The (110) surface of HfMoO4 in I41/amd (3.5 Å film) was studied in GGA-PBEsol, where its magnetic moment per atom equals 0.3 μB/atom.

The (110) surface of Sc2ZnAl in P4/mmm (9.3 Å film) was studied in GGA-PBEsol, where its electron work function equals 3.8 eV.

Within TASK, carbon replacing nitrogen (C_N) (site 6 of 8) in rhombohedral AlGa2B5N8 in R3m (C doping level: 3.12%) (remark: doubtful) is found to have a total magnetic moment per cell of 1.013 μ_B.

monoclinic Pt3VS3Se5 in Cm was studied in r²SCAN (remark: doubtful: it includes the strain energy of another functional's geometry), where its E_form equals -0.5 eV atom⁻¹.

Lanthanum replacing strontium (La_Sr) in tetragonal Ga2Ca2Sr in P4/mbm (1 in every 6 substituted) was studied in r2SCAN+SOC, where its density of states N(E) averaged over approximately EF ± 0.4 eV equals 0.730 states/eV per atom.

Within r²SCAN, tetragonal Ti4N5(100) in I4/m (film thickness 6.6 Å) is found to have an electron work function of 3.1 eV.

A (110) film of VRu (about 13 Å thick, with Pt for the outermost Ru) was studied in vdW-DF-cx, where its density of states N(E) averaged over approximately EF ± 0.2 eV equals 1.088 states/eV per atom.

Mercury replacing copper (Hg_Cu) in tetragonal Cu2AgCl4 in P-42m (1 in every 8 substituted) was studied in GGA-PBEsol, where its density of states N(E) averaged over approximately EF ± 0.4 eV equals 0.840 states/eV per atom, its spin polarisation of the electronic states near the Fermi level equals -17.41 % and its highest spin moment of any atom equals 0.198 μ_B.

Within r²SCAN, gallium replacing germanium (Ga_Ge) in orthorhombic SnGeO4 in Cmmm (1 in every 8 substituted) is found to have a ΔE_sub of 1.2 eV.

Within r²SCAN, calcium replacing yttrium (Ca_Y) in orthorhombic CuYO3 in Pnma (1 in every 8 substituted) (remark: doubtful) is found to have a ΔE_sub of 4.0 eV.

A neutral Y vacancy in Y2Pd6B in Fm-3m (36-atom cell, from the pure elements) was studied in PET-OMat-S (machine-learned potential), where its formation enthalpy equals 2.9 eV.

Tantalum replacing hafnium (Ta_Hf) in tetragonal Ti4HfN5 in I4/mmm (1 in every 5 substituted) was studied in MACE-MPA-0 (machine-learned potential), where its ΔE_sub equals 1.5 eV.